Calculated properties

We ran DFT (LDA) on a 5-layer stack of H-MoTe2 in AbA CaC BcB CaC AbA stacking (site order: bottom to top, uppercase = anion) (remark: not checked against measurements) and found that its valence band maximum relative to the vacuum above is -5.070 eV and its conduction band minimum relative to the vacuum above is -4.308 eV.